SnLa2BaO6 in R3 (+3% [0001] uniaxial strain, lateral dimensions fixed) was studied in r²SCAN+SOC, where its calculated Eg^dir equals 3.876 eV.